* NI⁺ formation from gas-phase NI₂ (e⁻ + NI₂ → NI⁺ + I + 2e⁻): ωB97M-V//ωB97X-D3(BJ) (remark: not checked against measurements; spin-contaminated) reaction threshold energy from thermochemistry at 0 K 11.00 eV
* a single Pd adatom on two layers of pseudomorphic Pd on Ru(0001): transition-state theory on r²SCAN+rVV10 (remark: not checked against measurements; the added element's arrangement is assumed; only a scale, as the barrier is under 3 kT) Γ_hop per path in the easiest direction at 250 °C 1.5e+11 s⁻¹, Γ_hop per path in the easiest direction at 400 °C 2.5e+11 s⁻¹
* Si(100)-(2×1) with the dangling bond of every dimer atom saturated by one F, Zr atom (in Cl3Zr; bonded to 3 Cl, and to 3 F of the surface) of reacted ZrCl4 (split into Cl3FZr (with F from the slab, on F) and Cl (on Si)), coverage 0.85 × 10¹⁴ cm⁻²: r²SCAN ΔSCF on r²SCAN+rVV10 geometries (remark: not checked against measurements; other products may be lower; less sure for a transition metal in a compound) Zr 3d5/2 CLS in the initial-state approximation, relative to Zr bonded to 4 Cl in an isolated ZrCl₄ molecule 0.16 eV
* SiH₂N(CH₃)₂* dissociation into N(CH₃)₂* and SiH₂* on the Co/Si-terminated CoSi(100) surface: harmonic transition-state theory on rev-vdW-DF2 (remark: this method missed its lab check on barriers; further bonds break past the saddle) log₁₀ of the forward rate constant kf (s⁻¹) at 200 °C 1.3, log₁₀ of the forward rate constant kf (s⁻¹) at 300 °C 3.6, log₁₀ of the forward rate constant kf (s⁻¹) at 400 °C 5.3, log10 of the backward rate constant in site⁻¹ s⁻¹ at 300 °C and unit coverages 5.4
* gaseous Hf(EtCp)(NMe2)2, name: bis(dimethylamido)(ethylcyclopentadienyl)hafnium: PBE0-D3(BJ)//ωB97X-D3(BJ) (remark: not checked against measurements) vertical IP 5.34 eV, adiabatic ionization energy (rearranged cation) 4.89 eV
* 4H-SiC, Cᵢ-Fᵢ pair, 4H polytype, charge -2, spin 1/2, about Cs symmetry, nucleus: Si with 4 C at 1.84 to 1.89 Å, 4.39 Å from the atom with the most spin, mean of 2 alike: PBEsol on HSE06 geometries local spin population from Voronoi analysis 0.016 electrons
* MoI3 [P63/mcm]: rev-vdW-DF2 (remark: has imaginary modes; open d shells are described poorly without a U) energy difference E(Pmmn) − E(this phase) 0.003 eV per atom
* gas-phase dissociation AlMe(NiPr2)⁺ → AlMe⁺ + NiPr2: ωB97M-V//ωB97X-D3(BJ) (remark: not checked against measurements) dissociation energy at 0 K 4.56 eV
* cyclic adsorbate cyclo[CH₂CH₂CHCHCH] on a Rh(111) slab: rev-vdW-DF2 net charge of the adsorbed species by Bader analysis -0.07 e, adsorbate-induced work function change, one adsorbate per 1.01 nm² -0.93 eV, largest harmonic frequency of the adsorbed species 3043 cm⁻¹
* gaseous InMe2(iBu): PBE0-D3(BJ) molecular dipole 0.40 D, ε_HOMO -6.64 eV, calculated E_LUMO − E_HOMO 5.82 eV, zero-point vibrational energy 501.7 kJ mol⁻¹, standard molar entropy at 298 K 465 J/(mol K), harmonic wavenumber of the most intense infrared absorption 3101 cm⁻¹
* the reaction CH3CH2O* → CH3CHO* + H* on Ir(111): optB88-vdW//rev-vdW-DF2 (remark: not checked against measurements) reaction energy with each species adsorbed separately -0.29 eV
* gas-phase reaction Te(OMe)2 → Te(OMe) + OMe: a collision-limit estimate on ωB97M-V//PBE0-D3(BJ) (remark: not checked against measurements) log10 of an upper bound on the high-pressure rate constant in s⁻¹ at 200 °C -6.3, log10 of an upper bound on the high-pressure rate constant in s⁻¹ at 300 °C -1.9, log10 of an upper bound on the high-pressure rate constant in s⁻¹ at 400 °C 1.1
* LiRh₂Ge [Fm3̄m, no. 225], r2SCAN lattice parameters and atomic positions: r²SCAN+SOC mean Fermi velocity vF 8.86 ×10⁵ m/s
* the aqueous equilibrium [Cr(H2O)6]³⁺ + C2H4O7P2⁴⁻ ⇌ [Cr(C2H4O7P2)(H2O)4]⁻ + 2 H2O, ligand, in any protonation state: 1-hydroxyethane-1,1-diphosphonate: ωB97M-V/SMD//B3LYP-D4 with no outer waters (remark: this method missed its lab check; the method's mean absolute error on like measurements is 8.1 log units) binding constant expressed as log10 K at 25 °C 51.0, standard Gibbs free energy change for the reaction at 25 °C -290.9 kJ mol⁻¹
* neutral Cd atom interacting with a neutral Os atom in vacuum, most stable electronic state found, plus sign indicates excess positive charge on the Os side: scalar-relativistic r²SCAN μ(R = 0.9 Å) 1.65 D, μ(R = 1 Å) -0.23 D, μ(R = 1.1 Å) 0.79 D, μ(R = 1.2 Å) 2.18 D, μ(R = 1.3 Å) 1.57 D, μ(R = 1.4 Å) 1.02 D
* gaseous Hf(NMe2)3, name: tris(dimethylamido)hafnium: ωB97M-V//ωB97X-D3(BJ) E(cation//cation) − E(cation//neutral) -0.22 eV